Computed values

Formula, Space group, Case, Method, Remark, Defect formation enthalpy ΔHf [eV]
indium gallium aluminum nitride InGa2Al3N6, P3m1, "neutral In interstitial, vs. pure elements, 36 atoms/cell", LDA, doubtful: it includes the strain energy of another functional's geometry, 6.47
ordered Ta0.5Nb0.5S1.5Se0.5, P3m1, "neutral missing Nb atom, vs. pure elements, 24 atoms/cell", PET-OMAD-S (machine-learned potential), doubtful: it includes the strain energy of another functional's geometry, 5.88
Ni-Cu-Zn compound NiCuZn2, Pmmm, "neutral missing Ni atom, vs. pure elements, 32 atoms/cell", PBEsol, -, 1.11
PbSiC2, P-4m2, "neutral missing Si atom, vs. pure elements, 32 atoms/cell", PBE, -, 7.00